Calculated properties

Task: estimate the PBEsol ΔSCF on r²SCAN+rVV10 geometries result for a C atom (in C2H6N; bonded to 3 H and N; one of 4 alike) of the adsorbed product of the step Hf(NMe2)3* → Hf(NMe2)2* + NMe2* (earlier: Hf(NMe2)4 dissociates at its bond to NMe2) on bare anatase TiO2(101) (coverage 0.86 per nm²) (remark: its lab check passed, but had no case like this; the product may have lower forms).
Answer: core-level C 1s binding energy (from the vacuum level of the adsorbate-free surface, calibrated to one measured line) 290.53 eV

Q: What does PBEsol at r²SCAN's lattice give for As on Te's site next to Cl on Te's site in zinc-blende CdTe (space group F-43m) (charge 0, Cs symmetry, atom: the defect's Cl, with 3 Cd as neighbours) (remark: the structure may be metastable in r2SCAN)?
A: The single-atom (Einstein) wavenumber (stiffest axis, with all other atoms held, 64-site cell, one k-point) is 121 cm-1.

Task: estimate the r²SCAN+rVV10 on r²SCAN geometries result for (111) cleavage with Cr replacing Rh atoms at the fracture plane in cubic rhodium (Rh) (space group Fm-3m) (chromium sheet concentration 4.0/nm², equivalent to 1 in every 4 primitive planar cells, neutral supercell, split at an interlayer distance of 2.19 Å) (remark: the same calculation in r2SCAN missed its lab check; r2SCAN probably overstates the clean faces' magnetism).
Answer: change in the relaxed work of separation per Cr atom (its segregation energy from the crystal to the new surface, negative if it embrittles) 0.04 eV and relative change in the relaxed work of separation (from the pure crystal's) 0.4 %

Q: What does r²SCAN give for Cl(i) in 2H-aluminum nitride (remark: this charge state isn't settled)?
A: The distance from the Cl atom to its nearest neighbour, N (charge +2) is 1.63 Å.